Computed values

Crystal; Space group; Theory; Result
Ta6TiSiC4; P-6m2; MACE-MPA-0 (machine-learned potential); elastic constant C44 92.45 GPa
Na2LiClBr2; P3m1, #156; PBE; atomic volume 23.8 Å^3/atom